At the r²SCAN+rVV10 level, the (001) surface of SrFeTeO6 [C2] (remark: about 2.2 eV more on a face of like energy; a learned potential puts a cut that couldn't be used 0.18 J/m² lower) shows a semilocal electron affinity of 2.76 eV and a semilocal ionisation energy of 3.61 eV.